Q: What does r2SCAN give for the H_i-V_Si associate in quartz (silicon(IV) oxide) [#154] (charge -3, C1 symmetry, local vibrational mode: the 3rd highest of 3, a bend or wag of H across its bond to O, in a phonon gap) (remark: may depend on the cell's size and k-points)?
A: The KE(defect H)/KE(mode) is 0.81, the modal KE fraction (O neighbour, 1.05 Å from defect H) is 0.03 and the vibration angle of the defect's H atom with respect to the c-axis is 70 degrees.

Task: estimate the r2SCAN result for Ti on Si's site next to interstitial C in 4H-SiC [P63mc] (4H polytype, charge -2, Cs symmetry, local vibrational mode: the 2nd highest of 2, mainly a stretch of Si-C).
Answer: KE(defect C)/KE(mode) 0.39, modal kinetic energy fraction (one C at 1.46 Å from the defect C) 0.38, mode KE fraction on one nearby Si 0.08, squared amplitude of the normalized mass-weighted eigenvector on a Si atom 1.73 Å from the defect C 0.07 and vibration angle of the defect's C atom with respect to the c-axis 68 degrees

Task: estimate the r2SCAN result for the Ge_Si-B_Si associate in elemental silicon-I (charge -1, C3v symmetry, local vibrational mode: the highest of 2, 2-fold degenerate).
Answer: KE(defect B)/KE(mode) 0.80, fraction of the mode's kinetic energy on a Si atom 2.08 Å from the defect's B atom (largest fraction among 3 such atoms) 0.06, 2nd largest fractional contribution to the mode kinetic energy among the 3 Si neighbours 2.08 Å away from the B of the defect 0.06 and 3rd highest kinetic energy distribution (KED) fraction among the 3 silicon atoms 2.08 Å from the defect's boron 0.06

Q: What does r2SCAN give for the H_i-Fe_Ga associate in alpha-gallium mononitride (charge 0, Cs symmetry, local vibrational mode: the highest of 4, mainly a stretch of N-H)?
A: The KE(defect H)/KE(mode) is 0.94, the modal KE fraction (N neighbour, 1.03 Å from defect H) is 0.06 and the vibration angle of the defect's H atom with respect to the c-axis is 71 degrees.

Q: What does r2SCAN give for the Zr_Hf-C_O associate in monoclinic hafnium(IV) oxide [#14] (charge +4, at a 3-fold site of O, C1 symmetry, local vibrational mode: the 3rd highest of 3) (remark: may lie within the host's longitudinal optical band)?
A: The modal KE fraction (O neighbour, 1.30 Å from defect C) is 0.45, the modal KE fraction (O neighbour, 1.32 Å from defect C) is 0.39 and the KE(defect C)/KE(mode) is 0.12.